[MACE-MPA-0+D3(BJ) (machine-learned potential)] BiIn3SeTe5 (Cm, monoclinic) (remark: without LO-TO splitting): highest optical phonon frequency at Γ = 144 cm^-1
[SevenNet-0 (machine-learned potential)] LiBGeO4 (I-4, tetragonal), (001) in-plane biaxial strain of +2.4%, no out-of-plane cell relaxation (remark: without LO-TO splitting): highest optical phonon frequency at Γ = 855 cm^-1